According to MACE-MPA-0 (machine-learned potential), La2CrMnS6 (Fm-3m, #225) has a lowest zone-centre optic mode frequency (negative when imaginary) of -151.4 cm^-1.
At the MACE-MPA-0 (machine-learned potential) level, LuIn2N3 (Immm, #71) shows a bulk modulus B_0 of 167 GPa.
According to SCAN, TiMoRh3Co3 (P4mm, #99) (+1.6% biaxial strain parallel to (001)) has a density of electronic states g(E) within roughly 0.2 eV on either side of the Fermi level of 0.657 states/eV per atom.
According to MACE-MPA-0 (machine-learned potential), MnNi2Ge (Fm-3m, #225) (with the lattice vectors of MnNi2Sb) has a Voigt–Reuss–Hill shear modulus of 8.08 GPa, an E_Hill of 23.38 GPa, a second-order elastic constant C11 of 74.31 GPa, a second-order elastic constant C12 of 73.24 GPa, a second-order elastic constant C44 of 24.43 GPa and a Poisson's ratio (Voigt–Reuss–Hill average) of 0.447.
According to DFT (LDA), MnCoNi2 (Pmmm, #47) (-2.4% biaxial strain parallel to (001)) (remark: not the ground state) has a magnetic moment per atom of 0.46 μB per atom.
According to PET-MAD-S 1.6 (machine-learned potential), Ge3C (C2/m) has a bulk modulus B_0 of 68 GPa.
At the DFT (PBE) level, TaSbO5 (Pm) (remark: doubtful) shows a reciprocal of the direction-averaged inverse hole effective mass of 2.543 m₀.
According to PET-OMAD-S+D3(BJ) (machine-learned potential), GaBNAs (P-6m2, #187) (under uniaxial strain of +1% in the [11-20] direction) has an atomic volume of 15.4 A^3/atom.
According to DFT (PBE), K4HgCS (R3m, #160) (-1% biaxial strain parallel to (0001)) (remark: doubtful: the gap is so narrow that the bands may be crossed or inverted) has a calculated lowest direct band-gap energy E_dir of 0.294 eV.
At the DFT (LDA) level, BiSb (P63mc, #186) shows a ρ of 7.002 g cm⁻³, an average nearest-neighbor distance ⟨d_NN⟩ of 2.945 Å, a unit-cell parameter a of 5.255 Å, a cell parameter along the c axis of 6.559 Å and a min. NN distance for Bi of 2.945 Å. Experimentally, BiSb (R-3m) has a density of 8.392 g/cm³ (284.15 K, specific gravity of Bi-Sb alloy).
According to SevenNet-0 (machine-learned potential), La2GaAlO6 (C2/m, #12) (+0.5% biaxial strain parallel to (001)) has a strain energy E_s of 0.558 meV atom⁻¹ and a mean biaxial stress (tension positive) of 1.528 GPa.
According to WC, NaBiO2 (R-3m, #166) has a conduction-band effective mass of 0.32 m₀.
At the r²SCAN+rVV10 level, AuAg9In2 (Cmmm) (+0.8% uniaxial strain along [100]) shows a calculated band gap of 0.00 eV.
At the DFT (LDA) level, SrAl2TiO6 (P4/mmm, #123) shows a conduction-band effective mass of 0.83 m₀.
At the SevenNet-l3i5 (machine-learned potential) level, FeCo2Si6 (P-3m1, #164) (remark: without LO-TO splitting) shows a maximum zone-center phonon frequency (no LO-TO splitting) of 385 cm^-1.
According to AM05, TaCoMo (P3m1, #156) has a density of electronic states g(E) within roughly 0.2 eV on either side of the Fermi level of 1.160 states/eV per atom, an average electron speed at the Fermi level of 2.938 10⁵ m/s, a spin polarization near the Fermi level of -6.48 % and a max. atomic spin moment m_s of 1.468 μ_B.